Computed values

| formula | space group | theory | remark | result |
|---|---|---|---|---|
| monoclinic GaKGeS<sub>4</sub> | P2<sub>1</sub> | r²SCAN+rVV10 | - | net magnetic moment μ 0.00 Bohr magnetons per atom |
| monoclinic Ta<sub>7</sub>S<sub>12</sub> | C2/m | r²SCAN+rVV10 | - | crystallographic density D<sub>x</sub> 7.78 g cm⁻³; energy above the convex hull of competing phases 17 meV/atom; E<sub>coh</sub> 6.26 eV atom⁻¹; electronic density of states at the Fermi level N(E<sub>F</sub>) 0.39 per eV per atom |
| YAsS | Pnma | r2SCAN | - | net magnetic moment μ 0.00 Bohr magnetons per atom |
| orthorhombic ZnHf<sub>2</sub>N | Cmcm | r2SCAN | - | calculated E<sub>g</sub> 0.00 eV |
| rhombohedral WHfLi<sub>2</sub>O<sub>6</sub> | R3 | HSE06 (on a learned potential's structures, which DFT didn't relax again where its forces were small, with any size correction from that potential's own relaxations, and in HSE06's lattice) | here with no correction for the supercell's size | E<sub>m</sub>(V_O) for 3D percolation (HSE06) 1.25 eV |
| rhombohedral Be<sub>3</sub>YAs<sub>3</sub> | R-3 | r²SCAN+rVV10 | - | net magnetic moment μ 0.00 Bohr magnetons per atom |
| (021) monoclinic Sc<sub>3</sub>CO<sub>2</sub> surface | C2/m | r2SCAN | - | surface energy per unit area 1.71 J m⁻² |
| cubic ordered Mg<sub>0.25</sub>Cd<sub>0.75</sub>Se | P-43m | r²SCAN+rVV10 | - | crystallographic density D<sub>x</sub> 5.06 g cm⁻³; energy above the convex hull of competing phases 7 meV/atom; E<sub>coh</sub> 2.97 eV atom⁻¹ |
| Ag32Sn7ReSe32 | Cm | r²SCAN+rVV10 | - | formation energy from the elements -0.17 eV atom⁻¹ |
| orthorhombic Os<sub>3</sub>Mn<sub>5</sub> | Cmmm | r2SCAN | - | maximum local moment m<sub>max</sub> 3.42 Bohr magnetons; magnetic polarization J 0.35 T; modulus of the electron spin polarization P(E<sub>F</sub>) 19 %; min(E<sub>non</sub>-FM) − E<sub>FM</sub> -197 meV per magnetic atom |
| (11-1) monoclinic Li<sub>2</sub>BF<sub>5</sub> surface | C2/c | r2SCAN | - | ionization potential 8.70 eV |
| FeCo2Si2 | Pmma | r2SCAN | the magnetic order is undecided | maximum local moment m<sub>max</sub> 2.59 Bohr magnetons; magnetic polarization J 0.00 T; modulus of the electron spin polarization P(E<sub>F</sub>) 0.00 %; min(E<sub>non</sub>-FM) − E<sub>FM</sub> -2 meV per magnetic atom |